Computed values

[DFT (r2SCAN)] copper zinc sulfide CuZnS2 (R3m): lowest plasma energy E_p over electric-field directions = 3.12 eV, intermediate-to-maximum principal plasma frequency ratio = 1, solar absorptance of a flat surface = 50 %, light transmittance τ_v of a layer of thickness 10 nm under daylight illumination = 93 %, Q_LSP (−ε′/ε″) at 633 nm = 0.39, reflectivity at 633 nm = 32 %